Calculated properties

According to r2SCAN+D3(BJ), ThSe2Cl2 (C2/m, monoclinic) ((001)-plane biaxial strain: -3%) has a lowest zone-centre optic mode frequency (negative when imaginary) of 39.16 cm⁻¹.